* clean (110) surface of molybdenum, band of the up-and-down vibration of H bonded to three Mo (mixed with the in-plane vibration of H bonded to three Mo; one mode per cell) at the reacting site before the step Me* + H* → CH4 (earlier: CH4 dissociates at a bond to H), 1.1 nm² cell: DFT (PBEsol) (remark: such values missed their lab check in r2SCAN+rVV10) harmonic wavenumber 1130 cm-1
* α-cristobalite SiO2(101) with 4.9 single silanols per nm², loss peak (mostly the O-H stretch of weakly hydrogen-bonded OH bonded to Si) in the infrared difference spectrum (after less before, reacting groups only, field normal to the surface, 20 cm-1 line width) of the step O-HfCl3* + iPrOH → O-HfCl2(OiPr)* + HCl (earlier: HfCl4 binds at O-H and loses Cl as HCl), 1.6 nm² cell: r2SCAN+rVV10 (remark: such values missed their lab check in r2SCAN+rVV10; the product may have lower forms) harmonic wavenumber 3781 cm-1
* 3C-carborundum (F-43m, no. 216), defect pair of B replacing Si and O replacing C, 3C polytype, charge +1, C3v symmetry, local vibrational mode: the only one, mostly of atoms other than the defect's B and O, 2-fold degenerate, in a phonon gap: PBEsol at r2SCAN's lattice (remark: its lab check passed, but had no case like this) harmonic wavenumber 692 cm-1
* β-Si3N4(0001) with NH2 and NH coverages of 6.0 and 6.0 nm⁻², band of the C-H stretch of CH2 bonded to C and N (mixed with the symmetric C-H stretch of CH3 bonded to N; the lower in wavenumber of 2 such; 2 modes per cell) at the reacting site before the step N-Hf(NH2)(NEtMe)2* + NH3 → N-Hf(NH2)2(NEtMe)* + HNEtMe (earlier: Hf(NEtMe)4 binds at N-H and loses NEtMe as HNEtMe, then NH3 replaces the grafted group's NEtMe with NH2, releasing HNEtMe), 1.5 nm² cell: rev-vdW-DF2 (remark: such values missed their lab check in r2SCAN+rVV10) harmonic wavenumber (intensity-weighted mean) 2823 cm-1
* molybdenite (molybdenum(IV) sulfide) (P63/mmc, no. 194), defect pair of C replacing S and a S vacancy, 2H polytype, at the measured lattice, charge -1, Cs but nearly C3v symmetry, local vibrational mode: the 2nd highest of 3: DFT (r2SCAN) harmonic wavenumber 720 cm-1, harmonic wavenumber (¹³C in place of ¹²C at the defect's C) 693 cm-1
* hydroxylated monoclinic HfO2(-111) slab carrying 2.3 bridging and 2.3 terminal OH groups per square nanometer, band of the antisymmetric Hf-O stretch of O bonded to two Hf and Mo (one mode per cell) at the reacting site before the step O-MoF5* + H2O → O-MoF4(OH)* + HF (earlier: MoF6 binds at O-H and loses F as HF), 1.3 nm² cell: rev-vdW-DF2 (remark: such values missed their lab check in r2SCAN+rVV10; other bonds also changed, which the equation doesn't show) harmonic wavenumber 594 cm-1
* bare silicon (001) surface with a 2×1 reconstruction, band of the bend of SiH bonded to B, two Si and Sn (2 modes per cell) at the reacting site after the step BH3(g) → BH2* + H* (at the two atoms of one dimer (bare Si and bare Sn)), 2.4 nm² cell: r2SCAN+rVV10 (remark: the product may have lower forms) harmonic wavenumber (intensity-weighted mean) 614 cm-1
* clean (111) surface of iridium, band of the antisymmetric deformation of CH3 bonded to N (the lower in wavenumber of 2 such; one mode per cell) at the reacting site before the step NMe2* + H* → HNMe2 (earlier: HNMe2 dissociates at a bond to H), 1.0 nm² cell: DFT (PBEsol) (remark: such values missed their lab check in r2SCAN+rVV10) harmonic wavenumber 1299 cm-1
* 2H-tungsten disulphide (P63/mmc, no. 194), defect pair of a W vacancy and the H interstitial, 2H polytype, at the measured lattice, charge -1, Cs symmetry, local vibrational mode: the 2nd highest of 3, a bend or wag of H across its bond to S: hybrid DFT (HSE06) (remark: the ground state's spin is unsure) harmonic wavenumber 713 cm-1
* hexagonal lanthanum(III) oxide, defect pair of Al replacing La and Hf replacing La, charge +1, C1 but nearly Cs symmetry, local vibrational mode: the 4th highest of 5: DFT (r2SCAN) (remark: its lab check passed, but had no case like this) harmonic wavenumber 620 cm-1
* amorphous InGaZnO4 with 6.9 OH/nm², band of the Ga-O stretch of OH bonded to Ga (the lower in wavenumber of 2 such; one mode per cell) at the reacting site before the step O-ZrCl3* + H2O → O-ZrCl2(OH)* + HCl (earlier: ZrCl4 binds at O-H and loses Cl as HCl), 1.2 nm² cell: r2SCAN+rVV10 (remark: such values missed their lab check in r2SCAN+rVV10; one small patch, and a learned potential made the glass; other bonds also changed, which the equation doesn't show) harmonic wavenumber 637 cm-1
* wurtzite ZnO (P63mc), N on O's site next to interstitial Li, charge 0, Cs symmetry, local vibrational mode: the 5th highest of 6, mostly of atoms other than the defect's N and Li, in a phonon gap: DFT (r2SCAN) (remark: its lab check passed, but had no case like this) harmonic wavenumber 357 cm-1, harmonic wavenumber (¹⁸O in place of ¹⁶O at an O 1.91 Å from the defect's Li) 342 cm-1
* wurtzite AlN (P63mc), Si on Al's site next to a vacancy of Al, charge -2, C1 symmetry, local vibrational mode: the only one, mainly a stretch of N-Si: DFT (r2SCAN) harmonic wavenumber 987 cm-1, harmonic wavenumber (³⁰Si in place of ²⁸Si at the defect's Si) 980 cm-1, harmonic wavenumber (¹⁵N in place of ¹⁴N at an N 1.68 Å from the defect's Si) 965 cm-1
* clean (0001) surface of ruthenium, band of the C-H stretch of CH3 bonded to N (the 3rd highest in wavenumber of 4 such; 3 modes per cell) at the reacting site after the step Ti(NMe2)4 → Ti(NMe2)3* + NMe2*, 1.0 nm² cell: DFT (PBEsol) (remark: such values missed their lab check in r2SCAN+rVV10; the product may have lower forms) harmonic wavenumber (intensity-weighted mean) 2709 cm-1
* c-indium sesquioxide, defect pair of N replacing O and an In vacancy, charge +2, C1 symmetry, further mode above the host's phonon bands: the 3rd highest of 4 calculated, largest on an O with 3 In as neighbours: DFT (r2SCAN) (remark: the defect has a further local mode, which wasn't calculated) harmonic wavenumber 658 cm-1
* hydroxyl-covered (0001) face of alpha-Al2O3 with 15.3 bridged OH groups/nm², band of the C-C stretch of CH2 bonded to C and Si (mixed with the C-C stretch of CH3 bonded to C; rock of CH3 bonded to C; the lower in wavenumber of 2 such; one mode per cell) at the reacting site after the step O-H* + Si(nPr)Cl3 → O-Si(nPr)Cl2* + HCl, 1.4 nm² cell: rev-vdW-DF2 (remark: such values missed their lab check in r2SCAN+rVV10; the product may have lower forms) harmonic wavenumber 882 cm-1
* Ga2O3(010) (β phase, clean surface), band of the symmetric N-C stretch of CH3 bonded to N (one mode per cell) at the reacting site after the step SiMe3(NMe2) → SiMe3* + NMe2*, 1.4 nm² cell: rev-vdW-DF2 (remark: such values missed their lab check in r2SCAN+rVV10; the product may have lower forms) harmonic wavenumber 882 cm-1
* zinc-blende SiGe (F-43m), interstitial O next to interstitial O, an ordered alloy, charge 0, Cs symmetry, local vibrational mode: the 3rd highest of 7, shared by the defect's O and O: PBEsol at r2SCAN's lattice harmonic wavenumber (64-site cell, one k-point) 576 cm-1
* bare Rh(111), band of the bend of SiH bonded to three Rh (2 modes per cell) at the reacting site before the step SiH3* → SiH2* + H* (earlier: SiH4 dissociates at its bond to H), 1.0 nm² cell: r2SCAN+rVV10 (remark: such values missed their lab check in r2SCAN+rVV10; two H had left the Si atom beforehand, which the equation doesn't show) harmonic wavenumber (intensity-weighted mean) 518 cm-1, harmonic wavenumber with D in place of H 380 cm-1
* 2×1-reconstructed (100) face of germanium with one hydrogen atom chemisorbed on every dimer atom, band of the C-H stretch of CH2 bonded to C and N (the lower in wavenumber of 2 such; one mode per cell) at the reacting site after the step Ge-H* + Hf(NEtMe)4 → Ge-NEtMe* + HfH(NEtMe)3, 1.3 nm² cell: DFT (PBEsol) (remark: the product may have lower forms) harmonic wavenumber 2818 cm-1